DFT results

Mn3InC (Pm-3m), (100) surface; DFT-r2SCAN; adsorption energy of whole CH4 in r2SCAN: -0.06 eV
Li8As2Se (Immm), (110) slab; r2SCAN+rVV10; ionization potential: 3.33 eV
Mn16PdCr7O32 (P1); DFT-HSE06 (remark: the magnetic order is undecided); largest atomic moment: 4.07 μB; magnetisation: 0.42 T; lead of parallel spins over the best other order: -32 meV per magnetic atom
Zn2AlO2N (Cmc21); HSE06+D3; net moment: 0.00 μB per atom
HfSe2I2 (C2/m), (001) slab; DFT-r2SCAN; ionization potential: 5.96 eV
Ni2Te4I (C2/m); r2SCAN+rVV10; energy of formation: -0.16 eV per atom
Hf3SnO8 (P2), neutral V_Hf; DFT-r2SCAN; change of the net moment by a vacancy: 0.00 μB
CsHf4S8 (R-3m); r2SCAN+rVV10; net moment: 0.00 μB per atom
SmMn6Sn6 (P6/mmm); DFT-r2SCAN; energy of formation: -0.20 eV per atom
Bi2(SeO3)3 (P21/c); DFT-r2SCAN; bulk modulus: 29 GPa
Ca2Pt2Ga (C2/c), (11-1) slab; DFT (LDA); surface energy: 1.11 J/m²
Ba5V3O12F (P63/m), (0001) surface, atoms: as cut; r2SCAN+rVV10; semilocal ionisation energy: 5.19 eV; semilocal electron affinity: 0.74 eV